| Formula | Space group | Method | Result |
|---|---|---|---|
| C2H10Co2F4N2O6P2 | C2/c | r2SCAN+rVV10 | electron mass within layers 46 m_e; electron density of states mass 20 m_e; effective density of conduction states at 300 K 2.3e+21 per cm³; distance to the next conduction band of its spin 0.00 eV; hole mass 30 m_e; hole mass within layers 20 m_e |
| FeOBr | Pmmn | r2SCAN+U+rVV10 | electron mass within layers 1.8 m_e; electron density of states mass 7.3 m_e; effective density of conduction states at 300 K 5e+20 per cm³; distance to the next conduction band of its spin 0.10 eV; hole mass 0.83 m_e; hole mass within layers 0.60 m_e |
| Sn₃Se₂S₂ | C2/m, No. 12 | r2SCAN+rVV10 | electron mass within layers 0.41 m_e; electron density of states mass 0.85 m_e; effective density of conduction states at 300 K 2e+19 per cm³; distance to the next conduction band 1.14 eV; hole mass 0.53 m_e; hole mass within layers 0.67 m_e |
| UTe2Br2 | P-1 | r2SCAN+rVV10 | electron mass within layers 16 m_e; electron density of states mass 8.0 m_e; effective density of conduction states at 300 K 5.7e+20 per cm³; distance to the next conduction band of its spin 0.00 eV; hole mass 3.5 m_e; hole mass within layers 7.3 m_e |